Computed values

* PdAsO₄ (Cm, monoclinic): HSE06 high-frequency dielectric constant ε_∞ 7.19, refractive index 2.68, double refraction 0.584, reflectance in the transparent region below the gap 0.209, optical polarizability 10.6 Å³ per formula unit
* SbAsTe3 (C2/m): r²SCAN and r²SCAN+rVV10 high-frequency dielectric constant ε_∞ 33.8, ionic part of the relative permittivity 65.8, refractive index 5.81, double refraction 2.134, reflectance in the transparent region below the gap 0.499, optical polarizability 34.4 Å³ per formula unit
* La3MgAlSe7 (P63): HSE06 high-frequency dielectric constant ε_∞ 6.80, refractive index 2.61, double refraction 0.015, reflectance in the transparent region below the gap 0.199, optical polarizability 48.7 Å³ per formula unit
* NaGaO₂ (Pna2₁, orthorhombic): r²SCAN high-frequency dielectric constant ε_∞ 2.90, ionic part of the relative permittivity 3.26, refractive index 1.70, double refraction 0.024, reflectance in the transparent region below the gap 0.068, optical polarizability 4.85 Å³ per formula unit
* Ca₃MoO₆ (P2₁/c, monoclinic): r²SCAN high-frequency dielectric constant ε_∞ 4.40, ionic part of the relative permittivity 24.7, refractive index 2.10, double refraction 0.049, reflectance in the transparent region below the gap 0.125, optical polarizability 16.2 Å³ per formula unit
* CsNa₂BO₃ (Pmmn, orthorhombic): r²SCAN high-frequency dielectric constant ε_∞ 2.73, ionic part of the relative permittivity 4.47, refractive index 1.65, double refraction 0.036, reflectance in the transparent region below the gap 0.061, optical polarizability 8.79 Å³ per formula unit
* Ag₂GaAlS₄ (I-4, tetragonal): r²SCAN high-frequency dielectric constant ε_∞ 5.72, ionic part of the relative permittivity 2.57, refractive index 2.39, double refraction 0.069, reflectance in the transparent region below the gap 0.168, optical polarizability 24.9 Å³ per formula unit
* Hg₂As₃Br (C2/c, monoclinic): HSE06 high-frequency dielectric constant ε_∞ 10.8, refractive index 3.29, double refraction 0.316, reflectance in the transparent region below the gap 0.285, optical polarizability 27.9 Å³ per formula unit
* BaAu₂SnSe₃S (P1, triclinic): HSE06 high-frequency dielectric constant ε_∞ 6.65, refractive index 2.58, double refraction 0.357, reflectance in the transparent region below the gap 0.195, optical polarizability 35.0 Å³ per formula unit
* Ni₂FeTaO₆ (R3, rhombohedral): HSE06 high-frequency dielectric constant ε_∞ 5.01, refractive index 2.24, double refraction 0.059, reflectance in the transparent region below the gap 0.146, optical polarizability 14.3 Å³ per formula unit
* BaCuScSe₃ (Cmcm, orthorhombic): HSE06 high-frequency dielectric constant ε_∞ 7.00, refractive index 2.65, double refraction 0.227, reflectance in the transparent region below the gap 0.204, optical polarizability 23.1 Å³ per formula unit
* spinel MgIn₂O₄: r²SCAN high-frequency dielectric constant ε_∞ 3.67, ionic part of the relative permittivity 5.24, refractive index 1.92, double refraction 0.000, reflectance in the transparent region below the gap 0.099, optical polarizability 10.1 Å³ per formula unit
* Ba7Bi4O (C2/m): r²SCAN and r²SCAN+rVV10 (remark: has imaginary modes) high-frequency dielectric constant ε_∞ 7.74, refractive index 2.78, double refraction 0.090, reflectance in the transparent region below the gap 0.222, optical polarizability 86.6 Å³ per formula unit, highest polar LO phonon frequency 429 1/cm
* Ca₂GeSe₃ (Immm, orthorhombic): HSE06 high-frequency dielectric constant ε_∞ 8.71, refractive index 2.95, double refraction 0.681, reflectance in the transparent region below the gap 0.244, optical polarizability 25.5 Å³ per formula unit
* Rb₂Mn₃Se₄ (Ibam, orthorhombic): HSE06 high-frequency dielectric constant ε_∞ 4.53, refractive index 2.13, double refraction 0.146, reflectance in the transparent region below the gap 0.130, optical polarizability 31.4 Å³ per formula unit
* YNbN₂ (P6₃/mmc, hexagonal): HSE06 high-frequency dielectric constant ε_∞ 17.3, refractive index 4.16, double refraction 0.717, reflectance in the transparent region below the gap 0.375, optical polarizability 9.82 Å³ per formula unit
* SrMg₃(CO₃)₄ (R32, rhombohedral): HSE06 high-frequency dielectric constant ε_∞ 2.58, refractive index 1.61, double refraction 0.159, reflectance in the transparent region below the gap 0.054, optical polarizability 17.3 Å³ per formula unit
* TiSn₂O₄ (P4₂/mbc, tetragonal): HSE06 high-frequency dielectric constant ε_∞ 5.94, refractive index 2.44, double refraction 0.069, reflectance in the transparent region below the gap 0.175, optical polarizability 16.0 Å³ per formula unit
* ZnMoF₆ (C2/m, monoclinic): HSE06 high-frequency dielectric constant ε_∞ 2.32, refractive index 1.52, double refraction 0.022, reflectance in the transparent region below the gap 0.043, optical polarizability 8.29 Å³ per formula unit
* Mg(AsF₆)₂ (P-1, triclinic): HSE06 high-frequency dielectric constant ε_∞ 2.02, refractive index 1.42, double refraction 0.002, reflectance in the transparent region below the gap 0.030, optical polarizability 10.6 Å³ per formula unit
* monoclinic BiScO₃: r²SCAN high-frequency dielectric constant ε_∞ 5.27, ionic part of the relative permittivity 30.7, refractive index 2.30, double refraction 0.107, reflectance in the transparent region below the gap 0.154, optical polarizability 9.65 Å³ per formula unit
* cubic NdAlO₃: r²SCAN high-frequency dielectric constant ε_∞ 4.39, ionic part of the relative permittivity 41.8, refractive index 2.10, double refraction 0.000, reflectance in the transparent region below the gap 0.125, optical polarizability 6.66 Å³ per formula unit
* LaAsS₃ (Pna2₁, orthorhombic): r²SCAN high-frequency dielectric constant ε_∞ 8.04, ionic part of the relative permittivity 11.6, refractive index 2.84, double refraction 0.098, reflectance in the transparent region below the gap 0.229, optical polarizability 20.0 Å³ per formula unit
* BaMnF₆ (R-3m, rhombohedral): r²SCAN+U and HSE06 (remark: has imaginary modes) high-frequency dielectric constant ε_∞ 2.56, refractive index 1.60, double refraction 0.049, reflectance in the transparent region below the gap 0.053, optical polarizability 9.00 Å³ per formula unit, highest polar LO phonon frequency 697 1/cm